At the HSE06 level, ScGa3Al3N7 (space group R3m) shows a computed widest band gap in the vicinity of the Fermi level of 2.618 eV and a computed HOMO-LUMO gap of 2.618 eV.